{"formula": "RuO4 on amorphous Si3N4 bearing NH2 and NH at 4.3 and 4.3 per nm², respectively", "case": "molecularly adsorbed at 0.86 per nm²", "xc": "r²SCAN+rVV10", "remark": "a lower magnetic state wasn't used; one small patch, and a learned potential made the glass; the surface is metastable, as it has a lower form; a bond of the surface opens", "deformation energy of the surface [eV]": 4.03, "deformation energy of the adsorbate [eV]": 3.30, "interaction energy of the deformed adsorbate and surface [eV]": -8.56, "nonlocal dispersion term of the adsorption energy [eV]": -0.35, "zero-point energy change on adsorption [eV]": 0.02, "highest harmonic wavenumber of the adsorbate [cm-1]": 954}
{"formula": "SiMe3(OH) adsorbed on amorphous SiO2 with 4.1 OH per nm²", "case": "molecularly adsorbed at 0.69 per nm²", "xc": "r²SCAN+rVV10", "remark": "one small patch, and a learned potential made the glass; the surface is metastable, as it has a lower form", "deformation energy of the surface [eV]": 0.09, "deformation energy of the adsorbate [eV]": 0.03, "interaction energy of the deformed adsorbate and surface [eV]": -1.25, "nonlocal dispersion term of the adsorption energy [eV]": -0.35}
{"formula": "SiH4 on the bare AlN(10-10) surface", "case": "molecularly adsorbed at 1.08 per nm²", "xc": "r²SCAN+rVV10", "remark": "at best metastable, as a reacted form is lower in r2SCAN+rVV10", "deformation energy of the surface [eV]": 0.05, "deformation energy of the adsorbate [eV]": 0.09, "interaction energy of the deformed adsorbate and surface [eV]": -0.72, "nonlocal dispersion term of the adsorption energy [eV]": -0.17, "zero-point energy change on adsorption [eV]": 0.05, "highest harmonic wavenumber of the adsorbate [cm-1]": 2296}
{"formula": "BF3 adsorbate on chlorinated P2_1/c HfO2(-111), 2.3 terminal and 6.9 bridging Cl nm⁻²", "case": "molecularly adsorbed at 0.76 per nm²", "xc": "r²SCAN+rVV10", "deformation energy of the surface [eV]": 0.01, "deformation energy of the adsorbate [eV]": 0.02, "interaction energy of the deformed adsorbate and surface [eV]": -0.36, "nonlocal dispersion term of the adsorption energy [eV]": -0.15, "zero-point energy change on adsorption [eV]": 0.02, "highest harmonic wavenumber of the adsorbate [cm-1]": 1457}
{"formula": "atomic F adsorbed on fluorinated wurtzite ZnO(10-10), with 11.9 F per nm²", "case": "0.75 adsorbates per nm²", "xc": "r²SCAN+rVV10", "remark": "the gap nearly closes, so it's sensitive to the cell and method; the surface is metastable, as it has a lower form; a bond of the surface opens", "deformation energy of the surface [eV]": 1.55, "interaction energy of the deformed adsorbate and surface [eV]": -4.05, "nonlocal dispersion term of the adsorption energy [eV]": -0.16, "zero-point energy change on adsorption [eV]": 0.05, "highest harmonic wavenumber of the adsorbate [cm-1]": 354}
{"formula": "F atom adsorbed on the amorphous Al2O3 surface at 7.2 OH/nm²", "case": "0.90 adsorbates per nm²", "xc": "r²SCAN+rVV10", "remark": "one small patch, and a learned potential made the glass; the surface is metastable, as it has a lower form; a bond of the surface opens", "deformation energy of the surface [eV]": 3.51, "interaction energy of the deformed adsorbate and surface [eV]": -6.10, "nonlocal dispersion term of the adsorption energy [eV]": -0.07, "zero-point energy change on adsorption [eV]": 0.06, "highest harmonic wavenumber of the adsorbate [cm-1]": 787}
{"formula": "Zr(NMe2)4 adsorbed on hydroxylated monoclinic ZrO2(-111), with 4.5 bridging OH per nm²", "case": "molecularly adsorbed at 0.75 per nm²", "xc": "r²SCAN+rVV10", "remark": "a bond of the surface opens", "deformation energy of the surface [eV]": 1.27, "deformation energy of the adsorbate [eV]": 2.58, "interaction energy of the deformed adsorbate and surface [eV]": -6.90, "nonlocal dispersion term of the adsorption energy [eV]": -1.12}
{"formula": "PH3 on the bare Y2O3(111) surface, bixbyite structure", "case": "molecularly adsorbed at 0.52 per nm²", "xc": "r²SCAN+rVV10", "deformation energy of the surface [eV]": 0.03, "deformation energy of the adsorbate [eV]": 0.03, "interaction energy of the deformed adsorbate and surface [eV]": -0.71, "nonlocal dispersion term of the adsorption energy [eV]": -0.15, "zero-point energy change on adsorption [eV]": 0.06, "highest harmonic wavenumber of the adsorbate [cm-1]": 2469}
{"formula": "Si(100)-(2×1) with one H on each dimer atom and adsorbed HCl", "case": "molecularly adsorbed at 0.85 per nm²", "xc": "r²SCAN+rVV10", "deformation energy of the surface [eV]": 0.01, "deformation energy of the adsorbate [eV]": 0.00, "interaction energy of the deformed adsorbate and surface [eV]": -0.18, "nonlocal dispersion term of the adsorption energy [eV]": -0.11, "zero-point energy change on adsorption [eV]": 0.03, "highest harmonic wavenumber of the adsorbate [cm-1]": 2787}
{"formula": "SiMe3F adsorbed on bare Ru(0001)", "case": "molecularly adsorbed at 0.99 per nm²", "xc": "r²SCAN+rVV10", "remark": "at best metastable, as a reacted form is lower in r2SCAN+rVV10", "deformation energy of the surface [eV]": 0.02, "deformation energy of the adsorbate [eV]": 0.03, "interaction energy of the deformed adsorbate and surface [eV]": -0.71, "nonlocal dispersion term of the adsorption energy [eV]": -0.41}
{"formula": "adsorbed BCl3 on bare Ni(111)", "case": "molecularly adsorbed at 1.20 per nm²", "xc": "r²SCAN+rVV10", "remark": "at best metastable, as a reacted form is lower in r2SCAN+rVV10", "deformation energy of the surface [eV]": 0.17, "deformation energy of the adsorbate [eV]": 2.04, "interaction energy of the deformed adsorbate and surface [eV]": -3.70, "nonlocal dispersion term of the adsorption energy [eV]": -0.52, "zero-point energy change on adsorption [eV]": -0.02, "highest harmonic wavenumber of the adsorbate [cm-1]": 576}
{"formula": "PH3 adsorbed on bare Si0.5Ge0.5(100), with buckled dimers (p(2×2))", "case": "coverage 0.82 per nm², intact", "xc": "r²SCAN+rVV10", "remark": "one random arrangement of the alloy", "deformation energy of the surface [eV]": 0.17, "deformation energy of the adsorbate [eV]": 0.15, "interaction energy of the deformed adsorbate and surface [eV]": -1.59, "nonlocal dispersion term of the adsorption energy [eV]": -0.17, "zero-point energy change on adsorption [eV]": 0.09, "highest harmonic wavenumber of the adsorbate [cm-1]": 2459}
{"formula": "OH adsorbed on hydroxylated bixbyite In2O3(111), with 3.4 bridging OH per nm²", "case": "coverage 0.56 per nm², intact", "xc": "r²SCAN+rVV10", "remark": "a bond of the surface opens", "deformation energy of the surface [eV]": 3.02, "deformation energy of the adsorbate [eV]": 0.00, "interaction energy of the deformed adsorbate and surface [eV]": -4.29, "nonlocal dispersion term of the adsorption energy [eV]": -0.12, "zero-point energy change on adsorption [eV]": 0.14, "highest harmonic wavenumber of the adsorbate [cm-1]": 3725}
{"formula": "C2H6 on the bare TiN(100) surface", "case": "molecularly adsorbed at 0.86 per nm²", "xc": "r²SCAN+rVV10", "deformation energy of the surface [eV]": 0.00, "deformation energy of the adsorbate [eV]": 0.01, "interaction energy of the deformed adsorbate and surface [eV]": -0.34, "nonlocal dispersion term of the adsorption energy [eV]": -0.21}
{"formula": "CHF3 adsorbed on fluorinated β-Ga2O3(010), with 2.9 terminal F and 8.7 bridging F per nm²", "case": "coverage 0.73 per nm², intact", "xc": "r²SCAN+rVV10", "remark": "the surface is metastable, as it has a lower form", "deformation energy of the surface [eV]": 0.09, "deformation energy of the adsorbate [eV]": 0.07, "interaction energy of the deformed adsorbate and surface [eV]": -0.82, "nonlocal dispersion term of the adsorption energy [eV]": -0.23, "zero-point energy change on adsorption [eV]": 0.03, "highest harmonic wavenumber of the adsorbate [cm-1]": 3162}
{"formula": "aniline adsorbed on bare RuAl(110)", "case": "molecularly adsorbed at 1.00 per nm²", "xc": "r²SCAN+rVV10", "deformation energy of the surface [eV]": 0.36, "deformation energy of the adsorbate [eV]": 1.11, "interaction energy of the deformed adsorbate and surface [eV]": -3.86, "nonlocal dispersion term of the adsorption energy [eV]": -0.70}